Computed values

Ti4CrWN6 in C2/m was studied in PET-OMat-S (machine-learned potential) (remark: doubtful: the cell and its end members may not have kept one structure), where its formation energy referenced to the Immm phases of Ti2CrN3 and Ti2WN3 equals -0.549 meV/atom.